Computed values

Formula	Case	Theory	Remark	Result
thermal ALD of ScSi on Sc/Si-terminated ScSi(010) (axes c < a < b) from Sc(N(CH3)2)3, then SiHCl3, then H2	doses: 10 Pa for 2 s then 100 Pa for 10 s then 100 Pa for 10 s, with 5 s purges	a mean-field microkinetic model on optB88-vdW//rev-vdW-DF2 (worse than guessing on published processes)	this model missed its lab check; the model has no silicide that is richer in Si; growth from the precursor alone may be false; the model has no sink for the precursor's carbon, so any that stays limits growth; some by-products' volatility is assumed; self-limited growth, with solid C favoured	net Sc growth per cycle (400 °C) 0.62 atoms/nm²
monoclinic hafnium oxide	Sr replacing Hf (Sr<sub>Hf</sub>), charge -1, spin 1/2, about C1 symmetry, nucleus: Hf with 7 O at 2.02 to 2.43 Å, 2.02 Å from the atom with the most spin	DD-PBE0 on HSE06 geometries	this charge is never the stable one	net spin on the atom (in its Voronoi cell) -0.015 electrons
low-density amorphous InGaZnO<sub>4</sub> (5.53 g/cm³)	O atom (bonded to 2 Ga and 1 Zn; 3.30 Å from the defect) at an O vacancy (charge 0; the missing O was bonded to 2 In and 2 Ga; nearest metals Ga at 1.8 Å, In at 1.9 Å, Ga at 2.4 Å, In at 2.6 Å and Ga at 3.4 Å)	DFT-r2SCAN	not checked against measurements; a learned potential made the glass; with the core hole its sign may differ	initial-state O 1s binding-energy shift (relative to its element's mean in the defect-free film) -0.62 eV; initial-state O 1s binding-energy shift (relative to the same atom without the defect) -0.27 eV
a-InGaZnO (In:Ga:Zn = 1:2:1)	O atom (bonded to 1 In and 2 Ga at 1.80 to 2.35 Å), quenched structure 5, no defects	LAK on r²SCAN geometries	such values missed their lab check; a learned potential made the glass	quadrupole coupling C_Q of ¹⁷O 5.37 MHz
bixbyite indium oxide	Be replacing In (Be<sub>In</sub>), charge +1, spin 1, on the In site with 6 O at a mean 2.19 Å, about C1 symmetry, nucleus: In with 6 O at 2.12 to 2.27 Å, 2.23 Å from the atom with the most spin	DFT-HSE06	a lower, rearranged state exists; the isotropic part lacks core polarization	isotropic ¹¹⁵In hyperfine coupling a -37.0 MHz; axial ¹¹⁵In hyperfine coupling b (A∥ = a + 2b) -1.26 MHz
the gas-phase ligand exchange Ti(C2H5)2F2 + Zn(C2H5)2 → Ti(C2H5)3F + Zn(C2H5)F	-	collision-limit rate theory on ωB97M-V//ωB97X-D3(BJ)	not checked against measurements; no saddle was found, and the real rate may be far lower	log10 of an upper bound on the rate constant in cm³ molecule⁻¹ s⁻¹ (100 °C, high-pressure limit) -24.5; log10 of an upper bound on the rate constant in cm³ molecule⁻¹ s⁻¹ (200 °C, high-pressure limit) -21.3; log10 of an upper bound on the rate constant in cm³ molecule⁻¹ s⁻¹ (300 °C, high-pressure limit) -19.2; log10 of an upper bound on the rate constant in cm³ molecule⁻¹ s⁻¹ (400 °C, high-pressure limit) -17.7
reaction Ni(dmap)2* → Ni(dmap)* + dmap* on Ni/Si-terminated NiSi(111) precovered with 13.0 Si per nm²	1.54 nm² cell, dmap: 1-dimethylamino-2-propoxide	optB88-vdW//rev-vdW-DF2	the same calculation in rev-vdW-DF2 missed its lab check on clean surfaces' barriers; the search may have missed a lower arrangement of the layer	activation barrier from the adsorbed reactant 0.07 eV; energy of the transition state relative to the gas-phase reactant -1.92 eV
amorphous In-Zn-O with In:Zn = 5:1	In atom (bonded to 5 O; to 6 O without the defect; 3.15 Å from the defect) at an O vacancy (charge +2; the missing O was bonded to 4 In; nearest metals In at 2.1 Å, In at 2.4 Å, In at 2.6 Å, In at 3.1 Å and In at 3.1 Å)	DFT-r2SCAN	not checked against measurements; a learned potential made the glass; without the cell's charged background, about 0.2 eV higher per unit of positive charge; with the core hole its sign may differ	initial-state In 1s binding-energy shift (relative to its element's mean in the defect-free film) 0.04 eV; initial-state In 1s binding-energy shift (relative to the same atom without the defect) -0.01 eV
the reaction Sc(acac)3* → Sc(CH3C(O)CHC(CH2)O)(acac)2* + H* on Al/Sc-terminated Al3Sc(111) precovered with 15.3 Al per nm²	2.03 nm² cell, acac: acetylacetonate	optB88-vdW//rev-vdW-DF2	the same calculation in rev-vdW-DF2 missed its lab check on clean surfaces' barriers; the surface itself rearranges; the layer rearranges into a higher form than its reference, and a lower one may exist	energy of the transition state relative to the gas-phase reactant -1.43 eV
perovskite BaZrO<sub>3</sub> with 1 substitutional Ca_Zr and 1 V_O in 8 formula units	min-energy config. found, stress = 0, SG Pm	DD-PBE0 on r²SCAN+rVV10 geometries	not checked against measurements	calculated band gap 4.54 eV
amorphous In-Zn-O with In:Zn = 2:1	O atom (bonded to 3 In; 3.84 Å from the defect) at interstitial H (charge -1; as H on metal; nearest metals Zn at 1.7 Å, In at 1.9 Å, In at 2.7 Å, In at 3.1 Å and In at 3.2 Å)	DFT-r2SCAN	such values missed their lab check; a learned potential made the glass; usually not the lowest form at this charge	quadrupole coupling C_Q of ¹⁷O 5.07 MHz; field-gradient asymmetry η 0.40
amorphous Si2N2O with 1.7 NH2, 3.4 OH and 3.4 NH per nm², after adsorbing 6.8 HCl per nm²	1.18 nm² cell	r²SCAN+rVV10	a rebuilt layer, which a real surface needn't reach; from a provisional projection; one patch of a glass that a learned potential made; the starting surface has a lower form	mean ICOHP of the intact back bonds to Si before the modification (surface N bonded to 1 H of the added atoms) -7.95 eV; mean ICOHP of the intact back bonds to Si after the modification (surface N bonded to 1 H of the added atoms) -8.38 eV